Computed values

MgHgS2 [C2/m] / r2SCAN-L / ΔEf: -0.85 eV/atom
tetragonal SrCuIrGe₂ [I4̄m2] / PET-OMat-S (machine-learned potential) / ΔEf: -0.44 eV/atom
TaNb2Mn3Co3Ga3 [Imm2] / r2SCAN meta-GGA / ΔEf: -0.17 eV/atom
tetragonal Rh₂IrAl₃ [P4/mmm] / vdW-DF3-opt1 (remark: doubtful: it includes the strain energy of another functional's geometry) / ΔEf: -1.04 eV/atom
MgCdSeS [P1] / DFT (PBEsol) / ΔEf: -0.91 eV/atom
CdIn4P4Se [R3m] / AM05 (remark: doubtful: it includes the strain energy of another functional's geometry) / ΔEf: -0.28 eV/atom
tetragonal LaGa₆Al [P4/mmm] / BEEF-vdW / ΔEf: -0.30 eV/atom
Cs4H4TeS3 [Cm] / vdW-DF3-opt2 (remark: doubtful: it includes the strain energy of another functional's geometry) / ΔEf: -0.71 eV/atom
rhombohedral La₂PtSe [R3̄m] / MACE-MPA-0 (machine-learned potential) / ΔEf: -1.55 eV/atom
tetragonal Ti₂Ir [I4/mmm] / LDA+SOC (remark: doubtful: it includes the strain energy of another functional's geometry) / ΔEf: -0.73 eV/atom
tetragonal Pt₂AuCu [P4mm] / PET-OMAD-S (machine-learned potential) / ΔEf: -0.04 eV/atom
KLiTlSb [R3m] / SCAN (remark: doubtful: it includes the strain energy of another functional's geometry) / ΔEf: -0.45 eV/atom
rhombohedral Ca₂AsPS₆ [R3] / HSE06+D3(BJ) / ΔEf: -1.17 eV/atom
monoclinic Sc₃Tl₂InS₆ [C2/m] / PET-MAD-S 1.6 (machine-learned potential) / ΔEf: -1.60 eV/atom
tetragonal TaAl₂W₃ [P4/mmm] / DFT (PBEsol) / ΔEf: 0.09 eV/atom
orthorhombic Li₂In [Cmcm] / DFT (PBEsol) / ΔEf: -0.32 eV/atom
trigonal Ti₃TaIn₂ [P3̄m1] / r2SCAN meta-GGA / ΔEf: -0.19 eV/atom
rhombohedral CaBi₂ZrO₆ [R3] / r2SCAN meta-GGA / ΔEf: -2.39 eV/atom
Ni5AlAs [P4/mmm] / LAK / ΔEf: -0.30 eV/atom
trigonal RaMgSbH [P3m1] / PBEsol+SOC (remark: doubtful: it includes the strain energy of another functional's geometry) / ΔEf: -0.69 eV/atom
trigonal Mg₂Al₂S₃Te₂ [P3̄m1] / r2SCAN meta-GGA (remark: doubtful: it includes the strain energy of another functional's geometry) / ΔEf: -1.17 eV/atom
orthorhombic Zr₄RhCu [Cmmm] / r2SCAN meta-GGA / ΔEf: -0.37 eV/atom
InGa3P3Bi [R3m] / HSE06 hybrid DFT (remark: doubtful: it includes the strain energy of another functional's geometry) / ΔEf: -0.21 eV/atom
tetragonal TaVSi₂P₂ [P4mm] / HSE06 hybrid DFT / ΔEf: -0.66 eV/atom